Simulation summary

compound; symmetry; functional; remark; La₂Pd₆Al–La₂Cu₆Al mixing energy (P-3m1 endmembers as reference) [meV/atom]
AlPd₃Cu₃La₂; P1; MS-B86bl; doubtful: it includes the strain energy of another functional's geometry; -2.295